First-principles data

rev-vdW-DF2 gives Pt(CH$_2$CHCH$_2$)* → Pt(CH$_2$CCH$_2$)* + H* on Pt(111) a d(C–H) at the transition state for the bond being cleaved of 1.51 Å, a TS imaginary mode frequency with a frozen slab (absolute value) of 688 1/cm, a total net Bader charge of the adsorbed species in the TS geometry of 0.15 e and a change in forward activation energy on including zero-point energy of -0.17 eV.
GGA-PBEsol predicts that the band of the antisymmetric Al-O stretch of O bonded to three Al and Mo (2 modes per cell) at the reacting site after the step MoCl5 → MoCl4* + Cl* on bare α-Al2O3(0001) (1.4 nm² cell) (remark: not checked against measurements; the product may have lower forms; less sure, as it couples to atoms that were held) has an infrared intensity per cell for polarization perpendicular to the surface of 40 km/mol.